DFT results

[DD-PBE0 on HSE06 geometries] baddeleyite-type HfO2, substitutional Sc on the Hf site complexed with substitutional W on the Hf site, charge 0, spin 1/2, about C1 symmetry, nucleus: Hf with 7 O at 2.04 to 2.23 Å, 3.42 Å from the atom with the most spin: net spin on the atom (in its Voronoi cell) = 0.005 electrons
[DFT (r2SCAN)] B interstitial at the coincidence-lattice interface between tetragonal-phase MoSi2(110) and Ru(0001), one solute atom per 1.24 nm², matched at 7:19 surface cells, rotated by 4.2°, Ru strained by 1.6% and 1.3% (remark: this method missed its lab check; an idealized interface, with no sites tried inside the Ru; the conductor would break within itself first): Rice-Wang change in the work of separation per solute atom (negative if embrittling) (solute on the MoSi2 fracture surface) = 0.23 eV, change in the work of separation per area (solute on the MoSi2 fracture surface) = 0.03 J/m²
[LAK on r²SCAN geometries] 4H-SiC (P63mc) doped with 7.6×10²⁰ cm⁻³ Ti (1.56% of the C sublattice), periodic array of neutral dopants, site beside 4 Si (quasi-cubic), at the undoped r2SCAN lattice, site symmetry m, no spin-orbit coupling (remark: the same calculation in HSE06 missed its lab check; other states lie between the host-like edges): calculated change in the band gap on doping (between the host-like band edges) = 0.129 eV
[HSE06-D3(BJ) on r²SCAN+rVV10 geometries] one O2 molecule on free-standing monolayer 1H-MoS2 with a hole of one ring (three Mo and three S columns) (remark: r2SCAN+rVV10 missed its lab check on the few such cases measured; the empty sheet may be in a higher spin state; one such state, which may not be the lowest): energy relative to the free gas (dissociated and chemisorbed) = -6.92 eV
[PBEsol ΔSCF on r²SCAN+rVV10 geometries] hydroxylated m-ZrO2(-111) slab with 4.5 bridge-bonded OH per nm² of surface, surface Zr atom (bonded to 6 O and H, and to C of the adsorbate; 1.3 Å below the adsorbate-free surface's top heavy atom) beside intact adsorbed ZnEt2, coverage 0.75 per nm² (remark: its lab check passed, but had no case like this; its calibration, in a metal, may not carry over; a bond of the surface opens; less sure for a transition metal in a compound): core-level Zr 3d5/2 binding energy (from the vacuum level of the adsorbate-free surface, calibrated to one measured line) = 185.93 eV
[rev-vdW-DF2 on r²SCAN+rVV10 geometries] amorphous Ga2O3, one Ar atom, at one cell's bottleneck, centred 2.05 Å from the nearest atom of the undisturbed glass, closest contact Ar to Ga 2.48 Å (remark: not checked against measurements; a learned potential made the glass; bonds of the glass change; one of the path's saddles is unconfirmed, so the barrier may be too low; a lower path may be missing): barrier to permeation (highest point of the easiest path through the glass, relative to the free gas) = 4.11 eV, barrier to diffusion (highest point of the easiest path through the glass, relative to the lowest site) = 3.17 eV
[r²SCAN+rVV10//rev-vdW-DF2] reaction Ru(hfac)2(CO)2* → Ru(hfac)(CO)2* + hfac* on Ru(0001) precovered with 23.9 B per nm², 1.59 nm² cell, hfac: hexafluoroacetylacetonate (remark: the same calculation in rev-vdW-DF2 missed its lab check on clean surfaces' barriers; the surface itself rearranges; the search may have missed a lower arrangement of the layer; the clean surface was searched harder than the layer; only an estimate, as no saddle converged; the clean surface's value is doubtful; it binds differently on the clean surface): energy of the transition state less that on the clean surface, both relative to the gas = 2.90 eV
[LDA on r²SCAN+rVV10 geometries] (001)-oriented polar orthorhombic Hf0.5Zr0.5O2 (space group Pca2_1) between short-circuited oxygen-terminated IrO2(100) electrodes, 8 cation planes thick, ordered alloy, rutile IrO2 strained to fit the film, abrupt single-domain model, polarization counted from cubic fluorite, with 1/2 N added for each outermost cation at its top interface, polarized toward the top interface (remark: not checked against measurements; the reference film became distorted at an interface; includes any change in the interface's reconstruction): energy change from the stoichiometric interface (relative to N2 at 0 K, uncorrected) = 1.24 eV per N added
[r²SCAN+rVV10] MoCl5/θ-TaN(0001), bare Ta termination, coverage 1.12 per nm², reacted: split into MoCl2 (on Ta) and 3 × Cl (on Ta), 3 Mo-Cl bonds opened (remark: this method missed its lab check; the surface is metastable, as it has a lower form): reactive adsorption energy from the gas (negative if exothermic) = -10.74 eV
[DFT (r2SCAN)] non-crystalline In2O3, In atom (with a share of the trapped electrons; neighbours O at 2.09, 2.27, 2.30 and 2.61 Å; nearest metal In at 2.80 Å; 1.85 Å from the defect) at an O vacancy (charge 0; the missing O was bonded to 3 In; nearest metals In at 1.9 Å, In at 2.0 Å, In at 2.3 Å, In at 2.5 Å and In at 3.4 Å) (remark: not checked against measurements; a learned potential made the glass; it may ionize in a larger cell; includes a lasting rearrangement of the glass; with the core hole its sign may differ): initial-state In 1s binding-energy shift (relative to its element's mean in the defect-free film) = 0.75 eV, initial-state In 1s binding-energy shift (relative to the same atom without the defect) = 0.41 eV
[HISS] O dangling bond (backed by one Si) with added CH3 near the interface of SiO2 on the polar faces of 4H-SiC, 3.3 Å into the amorphous SiO2 from interface 1, the Si face, (0001), of 4H-SiC against SiO2 (remark: one site in one model; a lower structure may be missing; the same calculation in HSE06 missed its lab check): transition level above valence band of 4H-SiC (+2/0) = 1.02 eV
[RPBE on r²SCAN geometries] ZrC (Fm-3m), Si impurity, rich limits set by the pure elements or spontaneous vacancies, ignoring other compounds (remark: the same calculation in r2SCAN missed its lab check; this route is in doubt): equilibrium activation energy of diffusion by Zr vacancies, from its most stable site (Zr-rich) = 11.07 eV, equilibrium activation energy of diffusion by Zr vacancies, from its most stable site (C-rich) = 8.44 eV
[B3LYP-D4/C-PCM] first intermediate in the aqueous cleavage of the Zn-O bond of Zn(OH)(H2O)2-OIn(OH)2(H2O) (a cluster model of an oxide of In, Ga, Zn or Sn, such as IGZO or ITO) by H2O2 (keeping its O-O bond), 3 further explicit waters, etchant at 1 mol/L, a path on which the metal first binds the new group; at this point: with the bond whole and a new group other than water on the metal: Zn-O distance (bond to the leaving group) = 2.058 Å
[hybrid DFT (HSE06)] monoclinic (P21/c) Hf0.5Zr0.5O2 with Gd on 6.25% of the cation sites, Ti on 3.12% of the cation sites and compensating vacancies on 1.56% of the O sites, stress-free, one quasi-random Zr15Hf14Gd2TiO63 cell (remark: not checked against measurements; 4f levels left out): calculated band gap (counting any defect levels) = 4.4 eV
[HSE06-D3(BJ)//r²SCAN+rVV10 with a ωB97M-V cluster correction] Si(100)-(2×1), with one Cl on each dimer atom, etch step (*Si)2(*SiCl)SiCl + Cl(g) → (*Si)(*SiCl)SiCl2 + *Si• (Cl• breaking the Si-Si back bond; biaxially strained by +2%), 1.23 nm² cell (remark: r2SCAN+rVV10 missed its lab check on barriers; a barrierless path may exist; semilocal DFT tends to lower or remove radicals' barriers; the saddle may be that of another motion): activation barrier (from the adsorbed state) = 0.05 eV, reverse barrier = 1.42 eV
[LAK on r²SCAN geometries] amorphous In-Zn-O with In:Zn = 5:1, In atom (bonded to 6 O; 2.80 Å from the defect) at interstitial H (charge -1; as H on metal; nearest metals In at 1.8 Å, In at 2.1 Å, In at 2.8 Å, In at 3.1 Å and In at 3.2 Å) (remark: such values missed their lab check, which had only other elements; a learned potential made the glass; usually not the lowest form at this charge): quadrupole coupling C_Q of ¹¹⁵In = 169 MHz
[TASK on r²SCAN+rVV10 geometries] Pt(111)/Pca2_1-Hf0.5Zr0.5O2(111)/Pt(111) junction in short circuit, 6 cation planes thick, ordered alloy, fcc Pt strained to fit the film, abrupt single-domain model, polarization counted from cubic fluorite, with 1 O removed for each outermost cation at its top interface, polarized toward the top interface (remark: not checked against measurements; an electrode reconstructed; the film became polar in the plane at an interface; an electrode reconstructed in the reference capacitor): shift of the top interface's electron barrier from the stoichiometric interface's = -1.42 eV
[DFT (r2SCAN)] amorphous In-Ga-Zn oxide (In:Ga:Zn = 5:1:6), Zn atom (bonded to 4 O; 2.70 Å from the defect) at interstitial H (charge -1; as a hydroxyl; nearest metals Zn at 2.2 Å, Zn at 2.4 Å, In at 2.5 Å, Zn at 2.7 Å and In at 2.7 Å) (remark: not checked against measurements; a learned potential made the glass; it may ionize in a larger cell; metals trap two of the electrons, and in HSE06 such forms are almost never as stable as charge +1; without the cell's charged background, about 0.2 eV higher per unit of positive charge; with the core hole its sign may differ): initial-state Zn 1s binding-energy shift (relative to its element's mean in the defect-free film) = 0.55 eV, initial-state Zn 1s binding-energy shift (relative to the same atom without the defect) = 0.12 eV
[PBEsol at r²SCAN's lattice] ZnO, substitutional Cu on the Zn site complexed with substitutional Si on the Zn site, charge +2, C1 symmetry, local vibrational mode: the highest of 4, mainly a stretch of O-Si (remark: its lab check passed, but had no case like this): harmonic wavenumber = 862 cm-1
[ωB97M-V/SMD//B3LYP-D4] first intermediate in the aqueous cleavage of the Si-Si bond of Si(SiH3)F2-SiH3 (a cluster model of silicon) by OH⁻, 2 further explicit waters, etchant at 1 mol/L, associative path; at this point: adduct: Si-Si Wiberg bond order (bond to the leaving group) = 0.91, intrinsic atomic orbital charge on the central Si = 1.19 e, intrinsic atomic orbital charge on the leaving Si = 0.31 e, Si-O Wiberg bond order (new bond) = 0.68
[r²SCAN+rVV10 on rev-vdW-DF2 geometries] bare Ir(111) surface, ordered monolayer of the phosphonic acid C11H23O3P (R-PO(OH)2 → RPO3H* + ½ H2, R = undec-10-enyl), 4.49 molecules per nm², 2 per cell (remark: not checked against measurements; a thicker slab probably binds a little more strongly): reaction energy per molecule (from the uncoated surface and the gas, negative if favourable) = -2.36 eV
[PBEsol on HSE06 geometries] wurtzite GaN (P63mc), Sn on Ga's site next to a vacancy of Ga, charge +1, spin 3/2, about Cs symmetry, nucleus: Ga with 4 N at 1.93 to 1.95 Å, 3.91 Å from the atom with the most spin (remark: the ground state is unsure): quadrupole coupling eQVzz/h of ⁶⁹Ga = 9.95 MHz, net spin on the atom (in its Voronoi cell) = 0.001 electrons
[optB86b-vdW] bilayer of WSSe (S-W-Se from the bottom) on WSSe (Se-W-S from the bottom) sliding from AbA BcB to AbA CaC stacking, at +4% biaxial strain, sites lettered from the bottom, anions in capitals (remark: the same calculation in r2SCAN+rVV10 missed its lab check; sensitive to the choice of valence shells): width of a shear domain wall (Frenkel-Kontorova model) = 3.59 nm
[optB88-vdW//rev-vdW-DF2] N2O* → N2* + O* on EtCp-precovered Mo(110) (2.3 EtCp/nm²), 1.75 nm² cell (remark: the same calculation in rev-vdW-DF2 missed its lab check on clean surfaces' barriers): reverse activation barrier from the separately adsorbed products = 2.65 eV, energy of the transition state relative to the gas-phase reactant = -3.24 eV
[DFT (PBEsol)] β-Si3N4(0001) functionalized with NH2 at 6.0/nm² and NH at 6.0/nm², band of the N-H stretch of hydrogen-bonded NH bonded to two Si (one mode per cell) at the reacting site after the step N-H* + HfBr4 → N-HfBr3* + HBr, 1.5 nm² cell (remark: not checked against measurements; the product may have lower forms; rough, from few k-points): infrared intensity (per cell, summed over both in-plane directions) = 1700 km/mol
[rev-vdW-DF2] reaction Ti(CH3)2Cp2* → Ti(CH2)(CH3)Cp2* + H* on Si/Ti-terminated C54-TiSi2(131) (axes a < b < c) (remark: the barrier may be too low, as DFT didn't follow the whole path): C-H distance in the transition state (breaking bond) = 1.80 Å, magnitude of the transition state's imaginary frequency (rigid slab) = 327 cm-1, net Bader charge on the adsorbate in the transition state = -0.77 e, zero-point correction to the forward barrier = -0.15 eV
[rev-vdW-DF2//r²SCAN+rVV10] pristine (101) facet of anatase TiO2, reaction Ti(tfac)* + Htfac(g) → Ti(tfac)2* + H* (on O) (tfac = trifluoroacetylacetonate) at a top Ti atom (originally bonded to 5 O), 1.55 nm² cell (remark: not checked against measurements; a state may be metastable; the last uptake includes an O atom's return to its site): reaction energy of the ligand's uptake = -0.85 eV
[RPBE//rev-vdW-DF2] the reaction Sc(N(CH3)2)3* → Sc(N(CH3)2)2* + N(CH3)2* on Al/Sc-terminated Al3Sc(111) precovered with 10.3 Sc per nm², 2.03 nm² cell: activation barrier from the adsorbed reactant = 0.69 eV, energy of the transition state relative to the gas-phase reactant = -2.42 eV, energy of the transition state less that on the clean surface, both relative to the gas = -2.16 eV
[r²SCAN on HSE06 geometries] sapphire (Al2O3), substitutional Hf on the Al site complexed with substitutional Hf on the Al site, charge 0, spin 1, about Ci symmetry, nucleus: O with 3 Al at 1.84 to 2.11 Å and 1 Hf at 2.11 Å, 2.11 Å from the atom with the most spin, mean of 2 alike (remark: the ground state is unsure): quadrupole coupling eQVzz/h of ¹⁷O = 2.58 MHz, net spin on the atom (in its Voronoi cell) = 0.053 electrons
[B3LYP-D4/C-PCM] intermediate 2 of the HF2⁻-induced Si-Si bond cleavage of SiH2(OH)-SiH(SiH3)2, a cluster model of silicon, in water, 3 further explicit waters, etchant at 1 mol/L, associative path; at this point: with the bond broken and a new group on the center: Si-Si distance (bond to the leaving group) = 5.005 Å, angle between the new bond and the bond to the leaving group = 56 degrees
[DFT (r2SCAN)] hexagonal La2O3 (P-3m1), Si on La's site next to Y on La's site, charge +1, C1 but nearly Cs symmetry, atom: the defect's Si, with 4 O as neighbours: single-atom (Einstein) wavenumber (stiffest axis, with all other atoms held) = 656 cm-1, single-atom (Einstein) wavenumber (middle axis, with all other atoms held) = 629 cm-1, single-atom (Einstein) wavenumber (softest axis, with all other atoms held) = 579 cm-1
[PBEsol at r²SCAN's lattice] bixbyite Y2O3, substitutional N on the O site complexed with an interstitial H atom, charge 0, C1 symmetry, local vibrational mode: the 2nd highest of 3, a bend or wag of H across its bond to N: harmonic wavenumber = 876 cm-1